Computed values

We ran optB88-vdW on CaSnGeP$_{2}$ (R3m) (remark: doubtful: it includes the strain energy of another functional's geometry) and found that its E$_{mix}$ (ref. CaGe$_{2}$P$_{2}$ and CaSn$_{2}$P$_{2}$, both R$\bar{3}$m) is 2.814 meV/atom.